DFT results

Within rVV10, Ta12GeSe23 (space group P31m, No. 157) is found to have a density of states within about 0.4 eV of the Fermi level of 0.681 states/eV per atom.
The neutral Hf self-interstitial in AlInZrHf (space group P4mm, No. 99) (32-atom supercell) was studied in PBEsol, where its density of states within about 0.4 eV of the Fermi level equals 0.674 states/eV per atom.
Within r²SCAN+SOC, a Mg atom occupying a Ti lattice site in 211 MAX phase AlTi2C (1/16 substitution) is found to have a density of states within about 0.4 eV of the Fermi level of 0.401 states/eV per atom.
Mg3RuPd2In3 (space group P-62m) was studied in PBEsol, where its density of states within about 0.4 eV of the Fermi level equals 0.434 states/eV per atom, its shear modulus (Hill average) equals 35.21 GPa, its Young's modulus (Hill average) equals 93.86 GPa, its elastic constant C11 equals 158.9 GPa, its elastic constant C12 equals 89.12 GPa and its elastic constant C13 equals 70.14 GPa.
A neutral Hf-site vacancy (6-fold site) in Hf3B2Bi (space group P63/mmc, No. 194) (36-atom supercell) was studied in r²SCAN+SOC, where its density of states within about 0.4 eV of the Fermi level equals 0.434 states/eV per atom.
A neutral Si vacancy in Mg2Pd3Si (space group R-3m) (24-atom cell) was studied in PBEsol, where its density of states within about 0.4 eV of the Fermi level equals 0.338 states/eV per atom.
A neutral Ba vacancy (site 2 of 3) in Ba7BiSb2O2 (space group I4/mmm) (24-atom cell) was studied in PBEsol, where its density of states within about 0.4 eV of the Fermi level equals 0.074 states/eV per atom.
Ga5Al3Co4 (space group P-43m, No. 215) was studied in LDA (VWN), where its density of states within about 0.4 eV of the Fermi level equals 0.608 states/eV per atom.
Within TM, Ga4WCrTi4 (space group P4/m, No. 83) is found to have a density of states within about 0.4 eV of the Fermi level of 0.634 states/eV per atom, a spin polarisation near the Fermi level of -19.54 %, a largest spin moment on one atom of 2.782 μB and an energy of mixing from Ti2CrGa2 and Ti2WGa2 in the P4/mbm structure of -16.08 meV/atom.
Within GAM, In4AuNi (space group P4/mmm, No. 123) is found to have a density of states within about 0.4 eV of the Fermi level of 0.393 states/eV per atom.
Within PBEsol, a C atom occupying a N lattice site in NiSrSiN (space group P4/nmm, No. 129) (1/8 substitution) is found to have a density of states within about 0.4 eV of the Fermi level of 0.349 states/eV per atom.
Within r²SCAN+rVV10, a Si atom occupying an Al lattice site (site 1 of 3) in Al3Ag5 (space group R3m, No. 160) (1/12 substitution) (remark: doubtful) is found to have a density of states within about 0.4 eV of the Fermi level of 0.252 states/eV per atom.
MoTi2Si2 (space group P4/mbm, No. 127) was studied in vdW-DF3-opt1, where its density of states within about 0.4 eV of the Fermi level equals 0.514 states/eV per atom.
Within r2SCAN, a Eu atom occupying a Ba lattice site in Ba2Zn2SiSn (space group P-6m2, No. 187) (1/8 substitution) is found to have a density of states within about 0.4 eV of the Fermi level of 0.553 states/eV per atom, a spin polarisation near the Fermi level of 49.62 %, a net spin moment of the cell of 7.121 μB and a largest spin moment on one atom of 6.955 μB.
Within r²SCAN+rVV10, Cr2WTa (space group Fm-3m, No. 225) is found to have a density of states within about 0.4 eV of the Fermi level of 0.590 states/eV per atom.
RuRhCo (space group I4mm) was studied in HSE06 (remark: doubtful: the run may have ended in a false, metastable or unconverged electronic or spin state), where its density of states within about 0.4 eV of the Fermi level equals 0.666 states/eV per atom, its spin polarisation near the Fermi level equals 16.84 % and its largest spin moment on one atom equals 2.249 μB.
Within r2SCAN, a Zn atom occupying a Pt lattice site (4-fold site) in NiPt2Pd3Ge3 (space group Pm, No. 6) (1/8 substitution) is found to have a density of states within about 0.4 eV of the Fermi level of 0.203 states/eV per atom.
A neutral Zr-site vacancy in AlNb2Zr (space group P4/mmm, No. 123) (32-atom supercell) was studied in HSE06, where its density of states within about 0.4 eV of the Fermi level equals 0.740 states/eV per atom.
An Au atom occupying a Pd lattice site in A15 PdTi3 (1/8 substitution) was studied in HSE06, where its density of states within about 0.4 eV of the Fermi level equals 0.846 states/eV per atom.
Within r2SCAN, a Ga atom occupying a Ge lattice site in TaLaGe (space group P4/nmm, No. 129) (1/8 substitution) is found to have a density of states within about 0.4 eV of the Fermi level of 0.721 states/eV per atom.
A Sc atom occupying a Hf lattice site (3-fold site) in Hf2Cr2C3 (space group R3m, No. 160) (25% Sc doping) was studied in SOGGA (remark: doubtful), where its density of states within about 0.4 eV of the Fermi level equals 0.472 states/eV per atom, its spin polarisation near the Fermi level equals -24.59 %, its net spin moment of the cell equals 0.705 μB and its largest spin moment on one atom equals 1.434 μB.
A Pb atom occupying an In lattice site (site 2 of 2) in In3Y9N2 (space group P-3m1, No. 164) (1/6 substitution) was studied in HSE06, where its density of states within about 0.4 eV of the Fermi level equals 0.651 states/eV per atom.
Within HSE06, a neutral N-site vacancy (site 3 of 5) in V2Zr5C2N5 (space group P1, No. 1) (28-atom supercell) (remark: doubtful: the cells may differ in a second way, such as a distortion that only some of them made, so their differences needn't come from the stated change) is found to have a density of states within about 0.4 eV of the Fermi level of 0.261 states/eV per atom.
Nb6TeSe (space group Pm-3, No. 200) was studied in HSE06, where its density of states within about 0.4 eV of the Fermi level equals 0.420 states/eV per atom and its energy of mixing from Nb3Te and Nb3Se in the Pm-3n structure equals 17.91 meV/atom.